DFT results

Task: estimate the DFT (LDA) result for a sheet of CdCl2.
Answer: enthalpy of formation -1.22 eV/atom

Task: estimate the EAM (force field) result for Ti4NiAg [P4/mmm, tetragonal].
Answer: atomic volume 16.7 Å^3/atom